Calculated properties

At the PBEsol + Boltzmann transport level, face-centred cubic iridium with a clean, flat (100) surface (in-plane cell area 118 Å²) (remark: the same calculation in r2SCAN missed its lab check) shows a drift-momentum loss fraction 1 − p on electron scattering (specular = 0) of 0.263, a surface-scattering contribution to the resistivity–thickness product per surface, thick-film limit of 1.93 μΩ cm nm, a 1 - p, unrelaxed (0 for a specular surface) of 0.283 and a (ρ$_{film}$ − ρ$_0$)·t/2 for a thick film with two identical, totally diffuse surfaces of 7.34 μΩ cm nm.
According to detailed balance with unit sticking on rev-vdW-DF2, AlH2(acac) adsorbed on Al/Ni-terminated NiAl(110) (acac: acetylacetonate) (remark: this method missed its lab check on binding energies) has a log10(k$_d$/s⁻¹) for desorption at 200 °C of -2.1, a log10(k$_d$/s⁻¹) for desorption at 300 °C of 1.4 and a log10(k$_d$/s⁻¹) for desorption at 400 °C of 3.8.
At the r²SCAN + a Boltzmann size-effect model level, tetragonal SnP ((101)-oriented single crystal, current direction [010], completely diffuse boundary scattering at the surfaces) (remark: not checked against measurements; its bulk resistivity comes from a calculation that missed its lab check) shows an electrical resistivity at T = 295 K for a square cross-section interconnect line with 5 nm width of 23.9 uOhm cm, an electrical resistivity at T = 295 K for a square cross-section interconnect line with 10 nm width of 15.0 uOhm cm and an electrical resistivity at T = 295 K for a square cross-section interconnect line with 20 nm width of 10.3 uOhm cm.
According to hybrid DFT (HSE06), polar orthorhombic (Pca21) HfO2 with Sc on 3.12% of the cation sites and F on 1.56% of the anion sites (stress-free, one quasi-random Hf31ScO63F cell) has a mean strain-clamped static permittivity, electronic plus ionic of 20.5, a clamped static relative permittivity along a (long axis) of 18.2, a static relative permittivity ε$_r$ along the b axis at constant strain of 22.1 and a static relative permittivity ε$_r$ along the polar c-axis at constant strain of 21.3.